DFT results

CaF$_2$(111)/CeO$_2$(111); r2SCAN+rVV10; W$_{sep}$ 1.42 J/m²; shortest distance across the interface 2.41 Å; interfacial dipole -0.0346 eV